Simulation summary

crystal, space group, case, expt., method, remark, result
dimorphite (As4S3), -, (001)-plane biaxial strain: -0.5%, -, rev-vdW-DF2, -, harmonic mean of the directional hole effective masses 1.359 m₀; elastic strain energy 0.091 meV atom⁻¹; mean in-plane normal stress in the tension-positive convention -0.087 GPa
BaBi2S4, Cmcm, -, -, HSE06, -, theoretical band-gap energy 1.51 eV
CaSe2Y, #166, "(0001) biaxial strain, ε∥ = +4.5%, ε⊥ = 0", -, LDA, -, DOS within ~0.2 eV of EF 0.412 states/eV per atom; mean Fermi speed 5.784 10⁵ m/s; elastic strain energy 43.66 meV atom⁻¹; mean in-plane normal stress in the tension-positive convention 6.149 GPa
VIr4Fe3, I4/mmm, -, -, PBEsol, not the ground state; doubtful: it relaxed to a cell whose proportions differ from the given one's by over 8%; without LO-TO splitting, maximum zone-center phonon frequency (no LO-TO splitting) 297 cm⁻¹
KNaO6Ta2, #38, -, -, r²SCAN, doubtful: it includes the strain energy of another functional's geometry, ΔEf -2.89 eV atom⁻¹
MgN2Sn, #166, -, -, LDA (VWN), -, harmonic mean of the directional hole effective masses 0.978 m₀
Ba2Mg4PbSn3, #115, -, -, PBEsol, -, ΔEf -0.51 eV atom⁻¹
Ge3MnS2Te2, #166, -, -, HSE06, -, net magnetization 0.62 μB/atom
Al4Pt2Ru, #160, -, -, HISS, -, theoretical band-gap energy 0.00 eV
Au2CdLaZn2, #12, lattice parameters set to MgLaAu2Zn2 values, -, PBEsol, -, B0 95 GPa
V4SeTe7, P3m1, -, -, LDA, -, net magnetization 0.26 μB/atom
FePt6Zn, #123, -, -, MACE-MPA-0 (machine-learned potential), -, B0 224 GPa
Ga2TiZn, #123, -, -, LDA (VWN), -, DOS within ~0.2 eV of EF 0.285 states/eV per atom; mean Fermi speed 6.666 10⁵ m/s
ilmenite-type ZnGeO3, R-3, +2.25% shear strain between [0001] and [1-100], -, GLLB-SC, -, me* 0.28 m₀
Cl6PbRa, #148, lattice parameters set to RaSnCl6 values, -, HSE06+BSE, -, ground-state direct-exciton binding energy 1.159 eV; energy of the lowest optically active exciton 1.989 eV
ZrTiSe4, P2/m, -2% biaxial strain in the (001) plane, -, HSE06+D3(BJ), -, DOS within ~0.2 eV of EF 0.077 states/eV per atom; elastic strain energy 6.168 meV atom⁻¹; mean in-plane normal stress in the tension-positive convention -2.292 GPa
As2La2Ni2SiSn, #99, -, -, r2SCAN-L, -, atomic volume 21.8 Å³/atom
C4H12Br4FeP, #216, -, -, r2SCAN+D3(BJ), -, ΔEf -0.47 eV atom⁻¹
Co4Fe2MnPt2, #156, (0001)-plane biaxial strain: -1%, -, PBEsol, -, DOS within ~0.2 eV of EF 1.312 states/eV per atom; near-EF spin polarization -35.29 %; maximum site-projected spin moment 2.659 Bohr magnetons; elastic strain energy -1.300 meV atom⁻¹; mean in-plane normal stress in the tension-positive convention 1.249 GPa
MoTa2SnSe8, P2/m, -, -, BEEF-vdW, -, DOS within ~0.4 eV of EF 0.302 states/eV per atom
C5N4, #161, -, -, r2SCAN+D3(BJ), -, atomic volume 13.8 Å³/atom
rock-salt CaO, #225, -, "Poisson's ratio 0.23, longitudinal speed of sound 8.211 km/s (rock salt, 298 K, Hill average of single-crystal constants, pulse ultrasonics), transverse speed of sound 4.93 km/s (rock salt, polycrystal), Debye temperature 673 K (rock salt, 298 K, from elastic constants, Hill average, pulse ultrasonics)", optPBE-vdW, -, Poisson's ratio νH in the Hill approximation 0.214; polycrystalline longitudinal sound velocity 7.986 km/s; vt (polycrystal) 4.819 km/s; Debye characteristic temperature from elastic data 655.8 K
Sc2SeO5, Aem2, -, -, r2SCAN+rVV10, -, ΔEf -2.74 eV atom⁻¹
Fe5PdPt2, #44, lattice parameters set to Mn2Fe5Pd values, -, PBEsol, doubtful, theoretical band-gap energy 0.00 eV